Calculated properties

Ni₅Pd₃Ag₂Cu₂In₄ (space group Cm); DFT (PBEsol); energy of formation -0.14 eV per atom
ZrTiSe₄ (space group P2/m), 2D form, 1 layer; vdW-DF-C09 (remark: doubtful: it includes the strain energy of another functional's geometry); energy of formation -1.19 eV per atom
GeSc₂Te₄ (space group I-4m2); r2SCAN meta-GGA; energy of formation -0.94 eV per atom
rhombohedral Sb₂Se₃, 2D form, 1 layer; PBE+D4; energy of formation -0.20 eV per atom
Si₃C₂Sn (space group Cmc2₁); DFT-LDA; energy of formation 0.34 eV per atom
BiPd (space group P6₃/mmc); DFT (PBE); energy of formation -0.30 eV per atom
MgV₂O₆ (space group C2/m); DFT-LDA; energy of formation -2.80 eV per atom [expt.: formation enthalpy -2208.3 kJ/mol, or -2.5431 eV/atom (298 K)]
ZrSnS₂Se₂ (space group P2/m); PET-OMAD-S (machine-learned potential) (remark: doubtful: it includes the strain energy of another functional's geometry); energy of formation -0.88 eV per atom
IrNiGe₂ (space group P2₁/m); DFT (PBEsol); energy of formation -0.38 eV per atom
In₂AlAsSb₂ (space group Imm2); DFT-LDA; energy of formation -0.15 eV per atom
MoAs2 (space group C2/m); r2SCAN meta-GGA; energy of formation -0.28 eV per atom
alpha-SnSe (space group Pnma), sheet, 1 layer; PET-OMAD-S (machine-learned potential) (remark: doubtful: it includes the strain energy of another functional's geometry); energy of formation -0.34 eV per atom